gas-phase dissociative electron attachment e⁻ + AsH2Me → AsH2 + CH3⁻ by r2SCAN-D4//ωB97X-D3(BJ) (remark: not checked against measurements) => thermochemical threshold energy at 0 K 2.57 eV
the gas-phase dissociative ionization e⁻ + BCl3(NH3) → BCl3⁺ + NH3 + 2 e⁻ by r2SCAN-D4//ωB97X-D3(BJ) (remark: not checked against measurements) => thermochemical threshold energy at 0 K 12.09 eV
dissociative electron capture by gaseous GeH$_2$Br$_2$ to give GeH$_2$Br⁻ and atomic bromine by ωB97M-V//ωB97X-D3(BJ) (remark: not checked against measurements) => thermochemical threshold energy at 0 K 0.91 eV
gas-phase DEA reaction YOF + e⁻ → YF + O⁻ by ωB97M-V//ωB97X-D3(BJ) (remark: not checked against measurements) => thermochemical threshold energy at 0 K 4.59 eV
gas-phase reaction e + Ni(CO) → CO⁺ + Ni + 2e by CCSD(T)//ωB97X-D3(BJ) (remark: not checked against measurements; some of this molecule's thresholds have a large triples correction) => thermochemical threshold energy at 0 K 16.01 eV
gas-phase DEA channel Rh(O$_2$CH) + e⁻ → Rh⁻ + O$_2$CH by ωB97M-V//ωB97X-D3(BJ) (remark: not checked against measurements; an atom's spin-orbit lowering may be too small) => thermochemical threshold energy at 0 K 2.95 eV
the gas-phase dissociative electron attachment e⁻ + AlCl(OH2) → Al(OH2)⁻ (rearranged) + Cl by PBE0-D3(BJ)//ωB97X-D3(BJ) (remark: not checked against measurements) => thermochemical threshold energy at 0 K 2.41 eV
gas-phase dissociative electron attachment e⁻ + AlMe(NCO) → Al(NCO) + CH3⁻ by CCSD(T)//ωB97X-D3(BJ) (remark: not checked against measurements) => thermochemical threshold energy at 0 K 1.42 eV
gas-phase ion-pair dissociation e⁻ + CCl$_2$Br$_2$ → CCl$_2$Br⁺ + Br⁻ + e⁻ by CCSD(T)//ωB97X-D3(BJ) (remark: not checked against measurements) => thermochemical threshold energy at 0 K 6.98 eV
gas-phase dissociative electron attachment e⁻ + RuCpH(CO) → RuH(CO)⁻ + Cp by ωB97M-V//ωB97X-D3(BJ) (remark: not checked against measurements; a ground state's spin is unsure) => thermochemical threshold energy at 0 K 2.74 eV
the gas-phase dissociative ionization e⁻ + GeF2(OH) → GeF2 + OH⁺ + 2 e⁻ by CCSD(T)//ωB97X-D3(BJ) (remark: not checked against measurements) => thermochemical threshold energy at 0 K 14.86 eV
gas-phase dissociative electron attachment e⁻ + Se(iPr)Cl → Se(iPr)⁻ + Cl by PBE0-D3(BJ)//ωB97X-D3(BJ) (remark: not checked against measurements) => thermochemical threshold energy at 0 K 0.96 eV
H-atom loss on electron ionization of gaseous AsHI (products: AsI⁺ + H + 2 e⁻) by r2SCAN-D4//ωB97X-D3(BJ) (remark: not checked against measurements) => thermochemical threshold energy at 0 K 11.21 eV
the gas-phase dissociative ionization e⁻ + Ir(thd) → Ir + thd⁺ (rearranged) + 2 e⁻, thd: 2,2,6,6-tetramethyl-3,5-heptanedionato by ωB97M-V//ωB97X-D3(BJ) (remark: not checked against measurements; includes a large, rough spin-orbit shift) => thermochemical threshold energy at 0 K 9.24 eV
gas-phase dissociative ionization e⁻ + nOctSH → CH2CH2CH2CH2CH2CH2SH⁺ (rearranged) + C2H5 + 2 e⁻, parent molecule: 1-octanethiol by r2SCAN-D4//ωB97X-D3(BJ) (remark: not checked against measurements) => thermochemical threshold energy at 0 K 8.79 eV
gas-phase dissociative ionization e⁻ + iPr-fmd → (CH3)2CHNCNCH(CH3)2⁺ + H + 2 e⁻, parent molecule: the neutral radical of the N,N'-diisopropylformamidinato ligand by B2GP-PLYP-D3(BJ)//ωB97X-D3(BJ) (remark: not checked against measurements) => thermochemical threshold energy at 0 K 9.60 eV